{"formula": "SrNiF6", "sg": "R-3m", "xc": "r2SCAN+rVV10", "magnetization M [μB per atom]": 0.00}
{"formula": "NaCo2As3O10", "sg": "P-1", "xc": "r2SCAN+U", "magnetization M [μB per atom]": 0.00}
{"formula": "TlAuTe", "sg": "Pmma", "xc": "r2SCAN+rVV10", "magnetization M [μB per atom]": 0.00}
{"formula": "NaNb2O4", "sg": "Pmm2", "xc": "DFT-r2SCAN", "magnetization M [μB per atom]": 0.08}
{"formula": "palmierite-type Ba3Nb2O8", "sg": "R-3m", "xc": "r2SCANh", "magnetization M [μB per atom]": 0.00}
{"formula": "LiMn6Ge4Sb2", "sg": "P6/mmm", "xc": "DFT-r2SCAN", "magnetization M [μB per atom]": 1.40}
{"formula": "Li2Cu2HfS4", "sg": "I-42m", "xc": "DFT-PBE", "magnetization M [μB per atom]": 0.00}
{"formula": "TlCu2Te2", "sg": "I4/mmm", "xc": "HSEsol", "magnetization M [μB per atom]": 0.00}
{"formula": "GdScTiB6", "sg": "P6mm", "xc": "DFT-r2SCAN", "magnetization M [μB per atom]": 0.82}
{"formula": "TbCuSi", "sg": "P63/mmc", "xc": "DFT-r2SCAN", "remark": "4f moments left out", "magnetization M [μB per atom]": 0.00, "observed": "TbCuSi (AlB2 type, P6/mmm): saturation moment per atom 2.43 μB"}
{"formula": "Cs3LiPb4", "sg": "Cmcm", "xc": "DFT-PBE", "magnetization M [μB per atom]": 0.00}
{"formula": "Pd3Pb2S2", "sg": "C2/m", "xc": "DFT-r2SCAN", "magnetization M [μB per atom]": 0.00}